Simulation summary

amorphous In-Ga-Zn oxide (In:Ga:Zn = 1:3:6), Ga atom (bonded to 4 O; 2.21 Å from the defect) at interstitial H (charge -1; as H on metal; nearest metals Ga at 1.7 Å, Zn at 1.8 Å, Ga at 2.2 Å, Ga at 2.6 Å and In at 3.5 Å); HSE06 on r²SCAN geometries (remark: such values missed their lab check; a learned potential made the glass; usually not the lowest form at this charge); quadrupole coupling C_Q of ⁷¹Ga: 11.7 MHz
amorphous phase of In-Ga-Zn-O with 2:2:1 cation stoichiometry, Ga atom (neighbours O at 1.85, 1.88, 1.91 and 2.01 Å; H at 1.63 Å; nearest metal In at 2.98 Å; 1.63 Å from the defect) at interstitial H (charge -1; as H on metal; nearest metals Ga at 1.6 Å, In at 1.9 Å, Ga at 2.7 Å, Zn at 3.1 Å and Ga at 3.2 Å); HSE06 on r²SCAN geometries (remark: such values missed their lab check; a learned potential made the glass; usually not the lowest form at this charge); quadrupole coupling C_Q of ⁷¹Ga: -17.0 MHz; field-gradient asymmetry η: 0.09
amorphous phase of In-Ga-Zn-O with 1:3:2 cation stoichiometry, Ga atom (bonded to 4 O; 3.53 Å from the defect) at interstitial H (charge -1; as H on metal; nearest metals Ga at 1.5 Å, Zn at 2.6 Å, Ga at 3.0 Å, Ga at 3.0 Å and Ga at 3.1 Å); HSE06 on r²SCAN geometries (remark: such values missed their lab check; a learned potential made the glass; usually not the lowest form at this charge); quadrupole coupling C_Q of ⁷¹Ga: -11.4 MHz
amorphous InGaZnO4 of low density (5.53 g/cm³), Ga atom (neighbours O at 1.82, 1.83 and 1.87 Å; H at 1.64 Å; nearest metal Ga at 3.11 Å; 1.64 Å from the defect) at an O vacancy holding two H (charge 0; as two H on metals; the missing O was bonded to 3 In and 1 Ga; nearest metals Ga at 1.9 Å, In at 2.3 Å, In at 2.4 Å, In at 2.8 Å and In at 3.6 Å); HSE06 on r²SCAN geometries (remark: such values missed their lab check; a learned potential made the glass; includes a lasting rearrangement of the glass); quadrupole coupling C_Q of ⁷¹Ga: -14.0 MHz; field-gradient asymmetry η: 0.16
amorphous Ga-Zn oxide (Ga:Zn = 2:1), Ga atom (bonded to 5 O; 2.72 Å from the defect) at interstitial H (charge +1; as a hydroxyl; nearest metals Ga at 2.4 Å, Zn at 2.5 Å, Zn at 2.5 Å, Ga at 2.7 Å and Ga at 2.8 Å); HSE06 on r²SCAN geometries (remark: such values missed their lab check; a learned potential made the glass); quadrupole coupling C_Q of ⁷¹Ga: 12.4 MHz
amorphous phase of In-Ga-Zn-O with 5:1:3 cation stoichiometry, Ga atom (bonded to 4 O; 3.20 Å from the defect) at an O vacancy (charge 0; the missing O was bonded to 2 In and 2 Zn; nearest metals Zn at 1.7 Å, Zn at 1.8 Å, In at 2.4 Å, In at 2.7 Å and Zn at 2.7 Å); HSE06 on r²SCAN geometries (remark: such values missed their lab check; a learned potential made the glass); quadrupole coupling C_Q of ⁷¹Ga: 13.0 MHz
amorphous phase of In-Ga-Zn-O with 2:3:1 cation stoichiometry, Ga atom (bonded to 4 O; 3.60 Å from the defect) at an O vacancy holding two H (charge 0; as two H on metals; the missing O was bonded to 2 In, 1 Ga and 1 Zn; nearest metals In at 1.8 Å, Ga at 2.1 Å, Zn at 2.4 Å, In at 2.4 Å and In at 3.4 Å); DFT-r2SCAN (remark: such values missed their lab check; a learned potential made the glass); quadrupole coupling C_Q of ⁷¹Ga: -8.2 MHz; field-gradient asymmetry η: 0.17
amorphous indium gallium oxide with an atomic In:Ga ratio of 1:2, Ga atom (bonded to 5 O; 3.94 Å from the defect) at an O vacancy holding one H (charge +1; as H on metal; the missing O was bonded to 2 In and 1 Ga; nearest metals Ga at 1.9 Å, In at 2.2 Å, In at 2.4 Å, Ga at 3.0 Å and Ga at 3.4 Å); DFT-r2SCAN (remark: such values missed their lab check; a learned potential made the glass; the sign means little, as η is near 1); quadrupole coupling C_Q of ⁷¹Ga: -17.7 MHz; field-gradient asymmetry η: 0.94
amorphous Ga2O3, Ga atom (bonded to 4 O; to 5 O without the defect; 2.85 Å from the defect) at interstitial H (charge -1; as H on metal; nearest metals Ga at 1.6 Å, Ga at 1.9 Å, Ga at 2.8 Å, Ga at 2.9 Å and Ga at 2.9 Å); LAK on r²SCAN geometries (remark: such values missed their lab check; a learned potential made the glass; usually not the lowest form at this charge); quadrupole coupling C_Q of ⁷¹Ga: -20.7 MHz
amorphous phase of In-Ga-Zn-O with 1:1:2 cation stoichiometry, Ga atom (bonded to 4 O; 3.50 Å from the defect) at interstitial H (charge -1; as H on metal; nearest metals Zn at 1.6 Å, Zn at 1.9 Å, Zn at 2.6 Å, Ga at 2.8 Å and Zn at 3.2 Å); LAK on r²SCAN geometries (remark: such values missed their lab check; a learned potential made the glass; usually not the lowest form at this charge); quadrupole coupling C_Q of ⁷¹Ga: -32.6 MHz
amorphous gallium zinc oxide with an atomic Ga:Zn ratio of 1:1, Ga atom (bonded to 4 O; 3.58 Å from the defect) at interstitial H (charge -1; as H on metal; nearest metals Zn at 1.7 Å, Zn at 1.8 Å, Ga at 2.5 Å, Zn at 3.1 Å and Ga at 3.3 Å); DFT-r2SCAN (remark: such values missed their lab check; a learned potential made the glass; usually not the lowest form at this charge); quadrupole coupling C_Q of ⁷¹Ga: 12.8 MHz; field-gradient asymmetry η: 0.88
amorphous phase of In-Ga-Zn-O with 2:1:1 cation stoichiometry, Ga atom (bonded to 4 O at 1.79 to 1.88 Å), defect-free, melt-quenched sample 7; HSE06 on r²SCAN geometries (remark: such values missed their lab check; a learned potential made the glass); quadrupole coupling C_Q of ⁷¹Ga: -13.9 MHz
amorphous indium gallium oxide with an atomic In:Ga ratio of 3:1, Ga atom (bonded to 5 O; 3.66 Å from the defect) at an O vacancy (charge +2; the missing O was bonded to 3 In; nearest metals In at 2.3 Å, In at 2.4 Å, In at 2.5 Å, In at 2.8 Å and Ga at 3.7 Å); LAK on r²SCAN geometries (remark: such values missed their lab check; a learned potential made the glass); quadrupole coupling C_Q of ⁷¹Ga: 21.8 MHz
amorphous phase of In-Ga-Zn-O with 3:1:2 cation stoichiometry, Ga atom (bonded to 5 O; 2.79 Å from the defect) at interstitial H (charge +1; as a hydroxyl; nearest metals Zn at 2.2 Å, Ga at 2.5 Å, Ga at 2.8 Å, Zn at 2.8 Å and In at 3.0 Å); HSE06 on r²SCAN geometries (remark: such values missed their lab check; a learned potential made the glass); quadrupole coupling C_Q of ⁷¹Ga: -16.7 MHz
amorphous phase of In-Ga-Zn-O with 3:1:1 cation stoichiometry, Ga atom (bonded to 4 O at 1.82 to 1.90 Å), defect-free, melt-quenched sample 3; r²SCAN with semicore states (remark: such values missed their lab check; a learned potential made the glass); quadrupole coupling C_Q of ⁷¹Ga: 32.2 MHz
amorphous indium gallium oxide with an atomic In:Ga ratio of 1:1, Ga atom (bonded to 4 O at 1.81 to 1.86 Å) (the higher in coupling of 2 such), defect-free, melt-quenched sample 2; HSE06 on r²SCAN geometries (remark: such values missed their lab check; a learned potential made the glass); quadrupole coupling C_Q of ⁷¹Ga: 11.7 MHz
amorphous In-Ga-Zn oxide (In:Ga:Zn = 1:2:1), Ga atom (bonded to 4 O; 3.60 Å from the defect) at interstitial H (charge -1; as H on metal; nearest metals Zn at 1.6 Å, In at 2.2 Å, Ga at 2.2 Å, Ga at 3.3 Å and Zn at 3.6 Å); DFT-r2SCAN (remark: such values missed their lab check; a learned potential made the glass; usually not the lowest form at this charge; includes a lasting rearrangement of the glass); quadrupole coupling C_Q of ⁷¹Ga: -18.0 MHz; field-gradient asymmetry η: 0.66
amorphous phase of In-Ga-Zn-O with 2:1:2 cation stoichiometry, Ga atom (bonded to 5 O and 1 H; to 5 O without the defect; 1.78 Å from the defect) at interstitial H (charge -1; as H on metal; nearest metals Zn at 1.6 Å, Ga at 1.8 Å, In at 3.0 Å, Zn at 3.5 Å and In at 3.5 Å); HSE06 on r²SCAN geometries (remark: such values missed their lab check; a learned potential made the glass; usually not the lowest form at this charge; includes a lasting rearrangement of the glass; the sign means little, as η is near 1); quadrupole coupling C_Q of ⁷¹Ga: 9.3 MHz
amorphous indium gallium oxide with an atomic In:Ga ratio of 1:5, Ga atom (bonded to 5 O at 1.88 to 2.06 Å), defect-free, melt-quenched sample 1; LAK on r²SCAN geometries (remark: such values missed their lab check; a learned potential made the glass); quadrupole coupling C_Q of ⁷¹Ga: -15.7 MHz
amorphous phase of In-Ga-Zn-O with 1:1:4 cation stoichiometry, Ga atom (bonded to 4 O; 3.37 Å from the defect) at interstitial H (charge -1; as a hydroxyl; nearest metals Zn at 2.2 Å, Zn at 2.4 Å, Zn at 2.4 Å, Ga at 2.6 Å and In at 2.9 Å); HSE06 on r²SCAN geometries (remark: such values missed their lab check; a learned potential made the glass; it may ionize in a larger cell; metals trap two of the electrons, and in HSE06 such forms are almost never as stable as charge +1); quadrupole coupling C_Q of ⁷¹Ga: 16.0 MHz
amorphous phase of In-Ga-Zn-O with 10:1:1 cation stoichiometry, Ga atom (neighbours O at 1.80, 1.87 and 1.90 Å; H at 1.59 Å; nearest metal In at 3.03 Å; 1.59 Å from the defect) at an O vacancy holding one H (charge -1; as H on metal; the missing O was bonded to 2 In and 1 Ga; nearest metals Ga at 2.0 Å, In at 2.7 Å, In at 3.0 Å, In at 3.1 Å and In at 3.4 Å); LAK on r²SCAN geometries (remark: such values missed their lab check; a learned potential made the glass; it may ionize in a larger cell; metals trap two of the electrons, and in HSE06 such forms are almost never as stable as charge +1; includes a lasting rearrangement of the glass); quadrupole coupling C_Q of ⁷¹Ga: -18.0 MHz; field-gradient asymmetry η: 0.43
amorphous In-Ga-Zn oxide (In:Ga:Zn = 4:2:3), Ga atom (bonded to 4 O and 1 H; to 4 O without the defect; 1.97 Å from the defect) at interstitial H (charge -1; as H on metal; nearest metals In at 1.9 Å, Ga at 2.0 Å, Ga at 2.1 Å, Ga at 2.8 Å and Zn at 3.4 Å); LAK on r²SCAN geometries (remark: such values missed their lab check; a learned potential made the glass; usually not the lowest form at this charge); quadrupole coupling C_Q of ⁷¹Ga: -17.5 MHz